formula  space group  case  method  remark  Q (V_W mechanism, equilibrium, W-rich, from the most stable site) [eV]  C-rich equilibrium activation enthalpy of diffusion via V_W, with its most stable site as the zero of energy [eV]
WC  No. 187  Hf impurity, rich limits set by the pure elements or spontaneous vacancies, ignoring other compounds  DFT (r2SCAN)  this method missed its lab check; may not be converged with the cell's size; this route is in doubt  9.78  9.32
W2C  No. 162  Be impurity, rich limits set by the pure elements or spontaneous vacancies, ignoring other compounds  RPBE on r²SCAN geometries  the same calculation in r2SCAN missed its lab check  3.69  3.64